Simulation summary

TaNi3AlGa [Pmmm], 1 + 1 superlattice by GGA-PBEsol -> mean atomic volume 12 Å3/atom
Sc2Ti2GaGe [P4/nmm], (2,2) superlattice by GGA-PBEsol -> DOS near EF (about ±0.4 eV) 0.998 states/eV per atom
ordered Sr0.5Ca0.5AgP [P-3m1] by GGA-PBEsol -> VRH shear modulus G 40.10 GPa, isotropic Young's modulus in the Voigt–Reuss–Hill (VRH) scheme 100.3 GPa, elastic stiffness coefficient c11 157.8 GPa, elastic stiffness coefficient c12 61.89 GPa, elastic stiffness coefficient c13 32.78 GPa, elastic stiffness coefficient c33 80.01 GPa
TiTaMoCo [Imm2] by GGA-PBEsol -> formation energy from the elements -0.1 eV atom⁻¹
CrHfCN [I-4m2], (1,1) superlattice by LDA -> mean atomic volume 10 Å3/atom
A15 V3Ga by r²SCAN -> formation energy from the elements -0.2 eV atom⁻¹
ordered LuTa0.5Nb0.5O4 [P-1], (2,2) superlattice by r²SCAN (remark: doubtful) -> conduction-band effective mass 2.30 m₀
Ag2ScAlO4 [P2/m], (1,1) superlattice by mBJ -> conduction-band effective mass 0.60 m₀
HfSnS4 [C2/m] by r2SCAN+D3(BJ) -> median energy of optical excitations 5.444 eV
InSnCu2 [P-3m1], (2,2) superlattice by HSE06 -> calculated band gap 0.0 eV
LaCoSi3 [I4mm] by r²SCAN -> formation energy from the elements -0.6 eV atom⁻¹
LiTlBr2Cl2 [P21/m], (2,2) superlattice by HSE06+D3(BJ) -> formation energy from the elements -1.2 eV atom⁻¹
Hf2Ti2In2AlGa [Pmm2], 2 + 2 superlattice by r²SCAN -> DOS near EF (about ±0.4 eV) 0.676 states/eV per atom
Ti3S [Cmcm] by PET-OMAD-S (machine-learned potential) -> VRH shear modulus G 51.35 GPa, isotropic Young's modulus in the Voigt–Reuss–Hill (VRH) scheme 136.2 GPa, Poisson's ratio from the Hill-averaged bulk and shear moduli 0.326, polycrystalline longitudinal sound velocity 6.325 km s⁻¹, isotropic aggregate VS 3.211 km s⁻¹, elastic-constant Debye temperature TD 438.0 K
ordered Ta0.5Nb0.5Co4Cu [P-4m2], (1,1) superlattice by PBEsol+DMFT -> maximum long-time d-shell magnetic moment in the paramagnetic phase 0.436 μB, largest equal-time local magnetic moment of any d shell 1.757 μB, mass enhancement factor 1.717
V6GaIr [Pm-3], (1,1) superlattice by MACE-MPA-0 (machine-learned potential) -> VRH shear modulus G 78.83 GPa, isotropic Young's modulus in the Voigt–Reuss–Hill (VRH) scheme 205.6 GPa, maximum zone-centre vibrational frequency of the computational cell 185.3 cm-1, Poisson's ratio from the Hill-averaged bulk and shear moduli 0.304, polycrystalline longitudinal sound velocity 5.678 km s⁻¹, isotropic aggregate VS 3.013 km s⁻¹